First-principles data

Cu2MgGeTe4 (Pmn21) was studied in r²SCAN+rVV10, where its formation enthalpy equals -0.30 eV atom⁻¹. Within DFT-r2SCAN, Cs₂Na₃TaO₅ (C2/c) is found to have a formation enthalpy of -2.15 eV atom⁻¹. Within DFT-r2SCAN, BaIn (Cmcm) is found to have a formation enthalpy of -0.58 eV atom⁻¹. Within DFT-r2SCAN, Li7Ir2Pb (Cmmm) is found to have a formation enthalpy of -0.23 eV atom⁻¹. Cs2HgCl4 (P21/c) was studied in r²SCAN+rVV10, where its formation enthalpy equals -1.73 eV atom⁻¹. Nb₃Sb₂Se₅ (I4̄3m) was studied in DFT-HSE06, where its formation enthalpy equals -0.72 eV atom⁻¹. Within DFT-r2SCAN, Lu₂HgS₄ (Fd3̄m) is found to have a formation enthalpy of -1.74 eV atom⁻¹. Zn₄SCl₆ (F4̄3m) was studied in r²SCAN+rVV10, where its formation enthalpy equals -1.32 eV atom⁻¹. monoclinic technetium dioxide was studied in DFT-r2SCAN, where its formation enthalpy equals -1.67 eV atom⁻¹. In the lab, it shows a formation enthalpy of -103.5 kcal/mol (298 K). Within DFT-r2SCAN, Cr₂Ir₂C (R3̄m) is found to have a formation enthalpy of -0.08 eV atom⁻¹. Cs2KSb (F-43m) was studied in DFT-r2SCAN, where its formation enthalpy equals -0.54 eV atom⁻¹. Within r²SCAN+D4, Bi2CdO4 (C2/m) is found to have a formation enthalpy of -1.31 eV atom⁻¹. Within r²SCAN+rVV10, Na₂PdS₂ (C2/m) is found to have a formation enthalpy of -0.98 eV atom⁻¹. Zr₄P₃Te₂ (P3̄m1) was studied in r²SCAN+rVV10, where its formation enthalpy equals -1.40 eV atom⁻¹. NaSr₄TlN₂ (R3̄m) was studied in r²SCAN+rVV10, where its formation enthalpy equals -0.58 eV atom⁻¹. Within DFT-r2SCAN, Na8(HPO4)(PO4)2 (Pmn21) is found to have a formation enthalpy of -2.27 eV atom⁻¹.